Q: What does HSE06-D3(BJ)//r²SCAN+rVV10 give for the reaction Si-H* + HfI4 → Si-HfI3* + HI (ligand exchange on a hydrogen-ended surface) on H-passivated Si(100)-(2×1), each dimer atom bonded to one H (A = 1.18 nm² per surface cell) (remark: not checked against measurements)?
A: The energy of adsorption before reaction, with negative values for bound states is -0.84 eV, the reaction energy after desorption of the gaseous product, relative to the separated reactants is 0.86 eV, the reaction energy from separated reactants to adsorbed products, before desorption is 0.33 eV and the desorption energy E_des (gaseous product) is 0.52 eV.

Q: What does RPBE//r²SCAN+rVV10 give for the etch step (*O)3SiF + H2(g) → (*O)2SiHF + *OH (H2 breaking the Si-O back bond) on amorphous SiO2 with 4.1 OH per nm² (at the Si that starts bonded to F at 1.58, O at 1.60, O at 1.61 and O at 1.63 Å, whose 1.63 Å bond breaks, 1.45 nm² cell) (remark: not checked against measurements; one patch of a glass that a learned potential made; one site of one small amorphous model; the reference surface relaxed to a lower form; the surface is metastable, as it has a lower form)?
A: The energy change on adsorption of the intact reactant (negative if bound) is 0.01 eV and the relative energy of the product (separated reactants = 0) is -0.05 eV.